First-principles data

amorphous Al2O3 with 7.2 OH per nm², 3-hexyne adsorbed, 1.11 nm² cell, gas at 10 Pa | transition-state theory on r2SCAN+rVV10 (remark: not checked against measurements; includes a surface proton's move; one patch of a glass that a learned potential made; the slab has a lower form) | log10(equilibrium coverage) of the molecularly adsorbed species at 250 °C, as a fraction of sites and with reactions neglected -5.6
Σ89 (850)[001] symmetric tilt grain boundary in fcc Al | r2SCAN (remark: not checked against measurements) | work of separation of the interface 1.70 J m-2
Cl on O's site in amorphous InGaZnO4 of low density (4.75 g/cm³), at an O site originally bonded to Ga at 1.88 Å, Zn at 2.01 Å, In at 2.26 Å, In at 2.45 Å, Fermi level at the conduction band minimum, against ½Cl2 and ½O2 | HSE06 (remark: a learned potential made the glass; not checked against measurements; one site in one model) | defect formation energy E^f[X^q] for q = +1 1.93 eV | defect formation energy E^f[X^q] for q = -1 1.75 eV
otherwise unpassivated GaN(11-20) surface, reaction H* + H* → H2(g) (recombinative desorption) at two bonded surface atoms (Ga-H and N-H), surface cell area 1.14 nm² | transition-state theory on RPBE//r2SCAN+rVV10 (remark: r2SCAN+rVV10 missed its lab check on barriers) | log10 of k in 1/s for the activated step at a temperature of 700 °C 3.2 | log10 of k in 1/s for the activated step at a temperature of 900 °C 4.9 | log10 of k in 1/s for the activated step at a temperature of 1100 °C 6.1